{"formula": "Si-N bond breaking in silicon nitride (modeled by the cluster Si(NH2)3-NHSiH3) by an aqueous etchant of HF plus H3PO4", "case": "associative mechanism, 3 additional explicit waters, preformed etchant complex at 1 mol/L", "xc": "PBE0-D3(BJ)/SMD//B3LYP-D4", "remark": "this method missed its lab check; probably overstates the barrier, as another protonated group would leave first; a deeper minimum may come first, from which it would be higher; ωB97M-V's Si-N barriers are far below those from measured etch rates", "Gibbs energy barrier at 25 °C (largest rise from the reactants or any minimum reached first) [kJ/mol]": 45.8, "log10 of the Eyring rate per bond in s⁻¹ (25 °C, 1 mol/L of preassociated etchant)": 4.8}